Within r2SCAN, the Sc-Pt-Al compound ScPtAl2 (Cmcm) is found to have a unscreened plasma energy of free electrons of 4.10 eV, a least unscreened plasma energy over polarisations of 3.14 eV, a lowest plasmon of 16.02 eV, a plasmonic quality −ε1/ε2 at 633 nm of 0.14, a sunlight absorbed by an opaque piece of 43 % and a daylight through a 10 nm film of 26 %.
the Hf-Sn compound Hf2Sn (Pnma) was studied in r2SCAN, where its unscreened plasma energy of free electrons equals 2.24 eV, its least unscreened plasma energy over polarisations equals 2.00 eV, its lowest plasmon equals 17.29 eV, its sunlight absorbed by an opaque piece equals 45 %, its daylight through a 10 nm film equals 21 % and its width of hyperbolic range equals 0.00 eV.
the Sc-Pt-Ag compound Sc3PtAg2 (Cmmm) was studied in r2SCAN, where its unscreened plasma energy of free electrons equals 4.44 eV, its least unscreened plasma energy over polarisations equals 4.15 eV, its lowest plasmon equals 11.44 eV, its plasmonic quality −ε1/ε2 at 633 nm equals 0.58, its sunlight absorbed by an opaque piece equals 40 % and its daylight through a 10 nm film equals 55 %.
Within r2SCAN, NdMgSn (I4/mmm) is found to have a unscreened plasma energy of free electrons of 2.93 eV, a least unscreened plasma energy over polarisations of 2.06 eV, a lowest plasmon of 13.05 eV, a sunlight absorbed by an opaque piece of 52 %, a daylight through a 10 nm film of 30 % and a width of hyperbolic range of 0.00 eV.
Within r2SCAN, YScAgGa (F-43m) is found to have a unscreened plasma energy of free electrons of 3.13 eV, a lowest plasmon of 12.55 eV, a sunlight absorbed by an opaque piece of 49 %, a daylight through a 10 nm film of 33 % and a mean interband ε2 from 800 to 2500 nm of 30.
Within r2SCAN, La2Pd3Si2 (C2/m) is found to have a unscreened plasma energy of free electrons of 3.82 eV, a least unscreened plasma energy over polarisations of 2.71 eV, a lowest plasmon of 13.67 eV, a plasmonic quality −ε1/ε2 at 633 nm of 0.03, a sunlight absorbed by an opaque piece of 46 % and a daylight through a 10 nm film of 29 %.
Within r2SCAN, the Y-Pt-Ga compound YPt2Ga (P63/mmc) is found to have a unscreened plasma energy of free electrons of 4.99 eV, a least unscreened plasma energy over polarisations of 4.19 eV, a lowest plasmon of 13.67 eV, a plasmonic quality −ε1/ε2 at 633 nm of 0.40, a sunlight absorbed by an opaque piece of 39 % and a daylight through a 10 nm film of 36 %.
YAu2In (P63/mmc) was studied in r2SCAN, where its unscreened plasma energy of free electrons equals 4.84 eV, its least unscreened plasma energy over polarisations equals 3.92 eV, its lowest plasmon equals 11.59 eV, its sunlight absorbed by an opaque piece equals 40 %, its daylight through a 10 nm film equals 33 % and its width of hyperbolic range equals 0.00 eV.